DFT results

An O atom (neighbours Ga at 1.88 Å (which has 4 O), In at 2.08 Å (5 O), Zn at 2.28 Å (5 O), In at 2.36 Å (6 O)) in non-crystalline InGaZnO4 formed by cooling at 270 kelvin per picosecond (quenched sample no. 7, free of defects, convolved with a 1 eV broadening function, energies calibrated on the observed peak of ZnO) was studied in LAK with a full core hole on r²SCAN geometries (remark: such values missed their lab check; a learned potential made the glass), where its onset of the O K-edge absorption (where the cross-section reaches 0.25 Mb) equals 531.61 eV, its centroid of the O K-edge absorption (over 528 to 548 eV) equals 538.39 eV, its peak energy of the O K-edge absorption (1st of 3 peaks) equals 533.9 eV, its peak energy of the O K-edge absorption (2nd of 3 peaks) equals 537.0 eV and its peak energy of the O K-edge absorption (3rd of 3 peaks) equals 540.0 eV.